rhombohedral ordered Mo₀.₅W₀.₅B₂ in R3m, No. 160
functional: PET-OMat-S (machine-learned potential)
mean atomic volume: 9 A^3/atom

orthorhombic IrMo₃Ta₄ in Pmmm, No. 47
functional: r2SCAN
cell length a: 3.226 Å
b: 4.527 Å
c lattice constant: 9.029 Å
ρ_calc: 15.16 g cm⁻³
mean nearest-neighbour distance: 2.757 Å
shortest Ta–neighbor distance in the first coordination shell: 2.734 Å